Computed values

| Compound | Symmetry | Case | Theory | Result |
|---|---|---|---|---|
| Cu2CdGeSe3S | Cm, #8 | temperature: 300, mass of: Cd, mass: 65.4 | Boltzmann equation in r2SCAN, with Cd's mass set to 65.4 | mean lattice thermal conductivity at 300 K by the Boltzmann equation in r2SCAN, with one element's mass changed 4.01 W/(m K); lattice thermal conductivity in its best direction at 300 K by the Boltzmann equation in r2SCAN, with one element's mass changed 4.37 W/(m K); lattice thermal conductivity in its worst direction at 300 K by the Boltzmann equation in r2SCAN, with one element's mass changed 3.61 W/(m K); ratio of the best direction's lattice thermal conductivity to the worst's at 300 K by the Boltzmann equation in r2SCAN, with one element's mass changed 1.21; mean lattice thermal conductivity with one isotope of each element at 300 K by the Boltzmann equation in r2SCAN, with one element's mass changed 4.03 W/(m K); mean width of the phonons, as a share of their frequency, at 300 K by the Boltzmann equation in r2SCAN, with one element's mass changed 3.38 % |
| strontium calcium silicide Sr4CaSi3 | I4/mcm, #140 | (001) slab | r2SCAN meta-GGA | surface energy 0.78 J/m² |